DFT results

LaRu2Si2 (lanthanum ruthenium silicide) [I4/mmm], on the lattice of LaNi2Si2
functional: GGA-PBEsol
ρab (phonon-limited, 300 K): 21.73 μΩ·cm
300 K lattice-scattering resistivity along c: 7.560 μΩ·cm
λ: 0.287
electron mean free path λ (300 K): 10.02 nm

AlB2-type titanium diboride [P6/mmm], -3% biaxial strain in the (0001) plane
functional: GGA-PBEsol
ρab (phonon-limited, 300 K): 4.426 μΩ·cm
300 K lattice-scattering resistivity along c: 5.500 μΩ·cm
λ: 0.098
electron mean free path λ (300 K): 50.50 nm
experimental value: unstrained TiB2 (P6/mmm): resistivity 9 μΩ cm (298 K), resistivity 6.5 μΩ cm (single crystal, along c, 293 K)

Zr2VCN2 [P3m1], on the lattice of Ti2VCN2
functional: GGA-PBEsol
ρab (phonon-limited, 300 K): 28.37 μΩ·cm
300 K lattice-scattering resistivity along c: 19.13 μΩ·cm
λ: 0.714
electron mean free path λ (300 K): 4.855 nm

Li-Ga compound LiGa [Fd-3m], -3% biaxial strain in the (001) plane, other dimensions held
functional: GGA-PBEsol
remark: doubtful
ρab (phonon-limited, 300 K): 36.37 μΩ·cm
300 K lattice-scattering resistivity along c: 34.27 μΩ·cm
λ: 0.256
electron mean free path λ (300 K): 23.25 nm